Computed values

compound  symmetry  case  functional  remark  result
gaseous RuMe4  -  name: tetramethylruthenium  PBE0-D3(BJ)//ωB97X-D3(BJ)  not checked against measurements  vertical ionization energy 7.37 eV; adiabatic ionization energy 7.28 eV; adiabatic electron affinity 0.24 eV; anion vertical detachment energy 1.41 eV
bare tungsten(110)  -  MoO2Cl2 adsorbed on a full inhibitor layer of aniline (bound by aniline → C6H6N* + ½ H2; 2.0 per nm²), 1.48 nm² surface unit cell  transition-state theory on rev-vdW-DF2//r²SCAN+rVV10  not checked against measurements; with estimated vibrations  Arrhenius activation energy of molecular desorption (400 °C) 3.87 eV; log10 of the rate constant of molecular desorption in s⁻¹ (250 °C) -19.3; log10 of the rate constant of molecular desorption in s⁻¹ (400 °C) -11.0; log10 of the rate constant of molecular desorption in s⁻¹ (550 °C) -5.7
C1 W1  P-6m2, #187  suspended (10-10)-oriented film, 1.77 nm in thickness,, 14 atomic layers thick, inequivalent surfaces, C termination on top, current in the [1-210] direction at 300 K  PBEsol on rescaled r²SCAN geometries  not checked against measurements; functionals differ widely on its moments  ballistic conductance per width (Fermi level shifted by -0.2 eV) 16.3 G₀/nm; ballistic conductance per width (Fermi level shifted by -0.1 eV) 15.6 G₀/nm; ballistic conductance per width (Fermi level shifted by +0.1 eV) 11.8 G₀/nm; ballistic conductance per width (Fermi level shifted by +0.2 eV) 10.1 G₀/nm
gaseous ClO  -  name: chlorine monoxide  PBE0-D3(BJ)//ωB97X-D3(BJ)  this method's mean absolute error is over its lab check's limit  adiabatic electron affinity 2.07 eV
hydroxylated (-111) surface of monoclinic HfO<sub>2</sub> with 2.3 terminal and 2.3 bridging OH groups per nm²  -  N atom (bonded to 2 C and Ta; one of 5 alike) of intact adsorbed Ta(NMe2)5, coverage 0.76 × 10¹⁴ cm⁻²  r²SCAN on r²SCAN+rVV10 geometries  at best metastable, as a reacted form is lower  Bader charge of N (ground state) -1.23 e; Bader charge of N (with the core hole, counting its charge) -1.18 e; adsorbate's gain of Bader electrons with the core hole (which overstates the charge transfer) 0.12; range of the initial-state N 1s shifts over the like atoms (highest less lowest) 0.42 eV
amorphous InGaZnO_x (In/Ga/Zn molar ratio 4/2/3)  -  H atom (neighbours Ga at 1.58 Å (which has 3 O); nearest O at 2.52 and 2.66 Å) at an O vacancy holding one H (charge -1; as H on metal; the missing O was bonded to 1 In, 1 Ga and 2 Zn; nearest metals In at 1.4 Å, In at 2.1 Å, In at 2.1 Å, Zn at 3.0 Å and Ga at 3.4 Å)  LAK on r²SCAN geometries  such values missed their lab check, which had only other elements; a learned potential made the glass; metals trap two of the electrons, and in HSE06 such forms are almost never as stable as charge +1  quadrupole coupling C_Q of ²H 0.069 MHz; field-gradient asymmetry η 0.05
added Si atom in a-Ti<sub>42</sub>C<sub>17</sub>N<sub>41</sub>  -  geometry-optimized from the largest cavities, site average  r²SCAN  a learned potential made the glass  Bader charge of Si (at the easiest hop's saddle) 2.03 e; Bader volume of Si (at the easiest hop's saddle) 10.0 Å³; magnetic moment of Si (at the easiest hop's saddle) 0.0 μB; distance from Si to its nearest atom (at the easiest hop's saddle) 1.76 Å
a-SiO<sub>2</sub> with an OH site density of 4.1 sites/nm²  -  reaction O-H* + Ru(EtCp)2 → O-Ru(EtCp)* + EtCpH (Ru(EtCp)2 = bis(ethylcyclopentadienyl)ruthenium) at a full inhibitor layer of trimethoxy(phenyl)silane (bound by SiPh(OMe)3 + H* → SiC8H11O2* + CH4O; 2.1 per nm²), surface cell area 1.45 nm², p = 10 Pa  transition-state theory on r²SCAN+rVV10  not checked against measurements; one patch of a glass that a learned potential made; the slab has a lower form; with estimated vibrations  log10 of the rate constant of desorption of the gaseous product in s⁻¹ (250 °C) 12.6; log10 of the reaction probability per collision (250 °C) -28.1
a-Ga<sub>2</sub>O<sub>3</sub>  -  O atom (bonded to 3 Ga; 3.25 Å from the defect) at interstitial H (charge +1; as a hydroxyl; nearest metals Ga at 2.2 Å, Ga at 2.3 Å, Ga at 2.6 Å, Ga at 2.9 Å and Ga at 2.9 Å)  HSE06 on r²SCAN geometries  such values missed their lab check; a learned potential made the glass; includes a lasting rearrangement of the glass  quadrupole coupling C_Q of ¹⁷O 5.54 MHz
zinc-blende SiGe  F-43m  Ga on Si's site next to a vacancy of Si, an ordered alloy, net spin 0 μB at charge +1 and 1 μB at charge 0  HISS  the same atoms are lower as another defect; such barriers missed their lab check, and real ones can be far lower  Marcus capture barrier (electron capture at charge +1) 1.94 eV; classical capture barrier from the configuration-coordinate curves (hole capture at charge 0) 0.10 eV; Marcus capture barrier (hole capture at charge 0) 0.05 eV
α-Al2O3  R-3c  C on Al's site next to interstitial O, charge +2, C1 symmetry, local vibrational mode: the 2nd highest of 5  RPBE at r²SCAN's lattice  its lab check passed, but had no case like this  harmonic wavenumber 1074 cm-1
reaction [AsO<sub>2</sub>(HO<sub>2</sub>)<sub>2</sub>]⁻ + H<sub>2</sub>O ⇌ [AsO<sub>2</sub>(HO<sub>2</sub>)<sub>2</sub>(OH)]²⁻ + H⁺ in aqueous solution  -  ligand, in any protonation state: peroxide  r²SCAN-D4/SMD//B3LYP-D4 with no outer waters and a literature proton hydration energy  the same calculation in ωB97M-V/SMD missed its lab check; the method's mean absolute error on like measurements is 4.0 log units  pKa at 25 °C 11.8
initially bare Ru(0001), then modified (added O: 4.0 per nm²)  -  recoil ejection of O from the surface, kick along the outward normal to the O atom, which has 3 O-Ru bonds to the surface and is outermost, 0.76 nm² cell at 0 K, one trajectory after a recoil of 6.472 eV  r²SCAN molecular dynamics  -  force pulling the O back (at 6.33 fs) 4.51 eV/Å; force pulling the O back (at 14.24 fs) 4.44 eV/Å; force pulling the O back (at 25.95 fs) 1.76 eV/Å; force pulling the O back (at 40.03 fs) 1.03 eV/Å; force pulling the O back (at 64.03 fs) 0.45 eV/Å
an O vacancy in amorphous In-Ga oxide (In:Ga = 3:1)  -  180-atom sample no. 8, Fermi level at the conduction band minimum, against ½O2  HSE06 (relaxed in HSE06)  a learned potential made the glass; not checked against measurements  formation energy at the most stable site (charge 0) 2.27 eV
perovskite SrTiO3 with 1 Zn for Ti and 2 Nb for Ti in 4 formula units  -  lowest arrangement found, stress-free, space group P1, pseudocubic axes a ≤ b ≤ c  LDA  the same calculation in r2SCAN+rVV10 missed its lab check; the cell is polar, so this may be a frozen ferroelectric's response; omits the quantum motion that keeps real SrTiO3 non-polar  soft-mode frequency along a 54 cm-1; soft-mode frequency along b 84 cm-1; soft-mode frequency along c 57 cm-1; soft-mode share of the ionic permittivity along a 0.89; soft-mode share of the ionic permittivity along b 0.27; soft-mode share of the ionic permittivity along c 0.53
elementary step CCHCHCCCO* + * → CCHCHCC* + CO* on Rh(211)  -  -  harmonic transition-state theory on rev-vdW-DF2  this method missed its lab check on barriers  log10 of the forward rate constant in s⁻¹ (200 °C) 11.1; log10 of the forward rate constant in s⁻¹ (300 °C) 11.6; log10 of the forward rate constant in s⁻¹ (400 °C) 12.0; log10 of the backward rate constant in s⁻¹ (300 °C, per site at unit coverages) 0.1